Calculated properties

With r²SCAN, we obtain for HfNiRuV in P4mm, #99 an atomic volume of 15 Å3/atom.
With HSE12, we obtain for BiSbSc3Te in P2/m, #10 (1/1 superlattice) an atomic volume of 26 Å3/atom.
Calculations on HInS in P-1, #2 with HSE06+D3 yield a calculated band gap of 2.5 eV.
Calculations on AlFeIrTi in F-43m, #216 with rMS-RPBEl (remark: doubtful) yield an effective mass of electrons of 0.54 m_e.